DFT results

Q: What does DFT (PBE) give for Cr at the Mn position in Ba$_2$MnO$_3$ (space group #15) (1 out of 4) (remark: not the ground state)?
A: The cell spin magnetic moment is 19 μ_B and the maximum atom-resolved spin moment is 3.667 μ_B.

Q: What does DFT (PBE) give for the (1 0 0) surface plane of Ga$_2$AlNAs$_2$ (space group #44) (film thickness 3.7 Å)?
A: The computed lowest direct bandgap is 0.451 eV.